DFT results

TaGa2Ag (Fmmm, orthorhombic) was studied in DFT (PBEsol) (remark: doubtful: it includes the strain energy of another functional's geometry), where its energy of mixing from TaGa3 and TaAg3 in the I4/mmm structure equals 217.8 meV/atom.